Simulation summary

AlCdNaS₄Zn (I4̄, No. 82) by DD-r2SCANH with spin-orbit coupling → smallest vertical gap relative to the band gap Eg, both from DD-r2SCANH 0.00 eV
Li7CuTe2O10 (P-1) by DD-r2SCANH with spin-orbit coupling → smallest vertical gap relative to the band gap Eg, both from DD-r2SCANH 0.11 eV